Calculated properties

Task: estimate the optB86b-vdW result for Pb2NbHfO6 (space group P4/mmm).
Answer: near-Fermi-level density of states (DOS, window half-width ≈ 0.2 eV) 0.391 states/eV per atom

Q: What does PBEsol give for WMoC (space group P3m1) (under uniaxial strain of -4.5% in the [1-100] direction, other dimensions fixed)?
A: The near-Fermi-level density of states (DOS, window half-width ≈ 0.2 eV) is 0.466 states/eV per atom, the mean magnitude of the group velocity on the Fermi surface is 6.751 10⁵ m/s, the E(ε) − E(0) is 47.17 meV per atom and the uniaxial stress (+ tensile, − compressive) is -27.14 GPa.

Q: What does PBE give for BaGe (space group Cmcm) (-2% uniaxial strain along [100])?
A: The near-Fermi-level density of states (DOS, window half-width ≈ 0.2 eV) is 0.355 states/eV per atom, the mean magnitude of the group velocity on the Fermi surface is 3.722 10⁵ m/s, the E(ε) − E(0) is 2.317 meV per atom and the uniaxial stress (+ tensile, − compressive) is -1.013 GPa.

Q: What does r²SCAN give for FeGe2SeTe2 (space group P3m1) (remark: not the ground state)?
A: The near-Fermi-level density of states (DOS, window half-width ≈ 0.2 eV) is 0.703 states/eV per atom, the spin polarization P close to the Fermi level is -76.69 % and the highest spin moment of any atom is 3.295 Bohr magnetons.

Task: estimate the r²SCAN result for La6AlPb (space group P4/mmm).
Answer: near-Fermi-level density of states (DOS, window half-width ≈ 0.2 eV) 1.307 states/eV per atom

Task: estimate the r²SCAN result for HfZr2N3 (space group P-3m1).
Answer: near-Fermi-level density of states (DOS, window half-width ≈ 0.2 eV) 0.288 states/eV per atom

Task: estimate the SCAN result for Lu2Sc2Si3 (space group P-6m2).
Answer: near-Fermi-level density of states (DOS, window half-width ≈ 0.2 eV) 0.712 states/eV per atom

Q: What does rSCAN give for RhCo (space group P3m1) (-2.4% biaxial strain parallel to (0001))?
A: The near-Fermi-level density of states (DOS, window half-width ≈ 0.2 eV) is 1.135 states/eV per atom, the mean magnitude of the group velocity on the Fermi surface is 3.274 10⁵ m/s, the spin polarization P close to the Fermi level is -14.20 % and the highest spin moment of any atom is 1.933 Bohr magnetons.

Q: What does optB88-vdW give for ordered PtPdGe0.5Si1.5 (space group Pm) (under an applied pressure of 15 GPa)?
A: The near-Fermi-level density of states (DOS, window half-width ≈ 0.2 eV) is 0.235 states/eV per atom.

Q: What does SCAN give for WC (tungsten monocarbide) (space group P63mc)?
A: The near-Fermi-level density of states (DOS, window half-width ≈ 0.2 eV) is 0.224 states/eV per atom.

Q: What does RPBE give for LuRhCo (space group Imma)?
A: The near-Fermi-level density of states (DOS, window half-width ≈ 0.2 eV) is 1.085 states/eV per atom, the spin polarization P close to the Fermi level is -20.39 % and the highest spin moment of any atom is 0.880 Bohr magnetons.

Task: estimate the PBEsol result for Pb2HgSn2Te5 (space group P4mm) (under an applied pressure of 4 GPa).
Answer: near-Fermi-level density of states (DOS, window half-width ≈ 0.2 eV) 0.303 states/eV per atom

Task: estimate the RPBE result for Pb3Bi2 (space group P-3m1) (remark: doubtful).
Answer: near-Fermi-level density of states (DOS, window half-width ≈ 0.2 eV) 0.390 states/eV per atom

Task: estimate the PBEsol result for Pt3NiAl4 (space group R3) (+2.4% biaxial strain parallel to (0001)) (remark: doubtful).
Answer: near-Fermi-level density of states (DOS, window half-width ≈ 0.2 eV) 0.205 states/eV per atom

Q: What does PBE+D3 give for GaAl2N2As (space group I-4m2)?
A: The near-Fermi-level density of states (DOS, window half-width ≈ 0.2 eV) is 0.140 states/eV per atom.

Task: estimate the LDA result for AlVGe2 (space group R3m) (under an applied pressure of 20 GPa).
Answer: near-Fermi-level density of states (DOS, window half-width ≈ 0.2 eV) 1.278 states/eV per atom and mean magnitude of the group velocity on the Fermi surface 3.049 10⁵ m/s

Task: estimate the PBE result for CdHgSTe (space group P4/mmm) (on the lattice of PbHgSTe) (remark: doubtful).
Answer: near-Fermi-level density of states (DOS, window half-width ≈ 0.2 eV) 0.254 states/eV per atom and mean magnitude of the group velocity on the Fermi surface 7.886 10⁵ m/s

Task: estimate the rSCAN result for ZrWSn2S4 (space group P-6m2) ((0001) in-plane biaxial strain of +2.25%, no out-of-plane cell relaxation).
Answer: near-Fermi-level density of states (DOS, window half-width ≈ 0.2 eV) 0.360 states/eV per atom

Q: What does PBEsol give for Mg6As3Bi (space group R-3m)?
A: The near-Fermi-level density of states (DOS, window half-width ≈ 0.2 eV) is 0.134 states/eV per atom.

Q: What does r2SCAN+D3(BJ) give for SrLaCuO4 (space group I4mm)?
A: The near-Fermi-level density of states (DOS, window half-width ≈ 0.2 eV) is 0.262 states/eV per atom.

Q: What does PBE+D3(BJ) give for HfPt2Se6 (space group P-3m1) (under uniaxial strain of +1% in the [1-100] direction, other dimensions fixed)?
A: The near-Fermi-level density of states (DOS, window half-width ≈ 0.2 eV) is 0.131 states/eV per atom, the E(ε) − E(0) is 0.982 meV per atom and the uniaxial stress (+ tensile, − compressive) is 1.480 GPa.

Q: What does r²SCAN give for VCu2Ge (space group P4/mmm) (on the lattice of VZn2Ge)?
A: The near-Fermi-level density of states (DOS, window half-width ≈ 0.2 eV) is 0.620 states/eV per atom and the mean magnitude of the group velocity on the Fermi surface is 2.897 10⁵ m/s.

Task: estimate the PBE+D3(BJ) result for rock-salt gallium(III) antimonide.
Answer: near-Fermi-level density of states (DOS, window half-width ≈ 0.2 eV) 0.565 states/eV per atom, mean magnitude of the group velocity on the Fermi surface 11.65 10⁵ m/s and energy per atom referenced to the P4/mmm structure -99.53 meV per atom

Q: What does optB88-vdW give for BaZrTe3 (space group P63/mmc)?
A: The near-Fermi-level density of states (DOS, window half-width ≈ 0.2 eV) is 0.393 states/eV per atom.